First-principles data

At the r2SCAN meta-GGA level, an O atom (bonded to 1 In and 2 Ga; 3.23 Å from the defect) at interstitial H (charge -1; as H on metal; nearest metals In at 1.9 Å, In at 2.1 Å, Ga at 3.1 Å, Zn at 3.3 Å and Zn at 3.5 Å) in low-density a-InGaZnO₄ (ρ = 5.24 g/cm³) (remark: such values missed their lab check; a learned potential made the glass; usually not the lowest form at this charge) shows an oxygen-17 quadrupolar coupling C_Q of 5.38 MHz and an electric-field-gradient (EFG) asymmetry η of 0.80.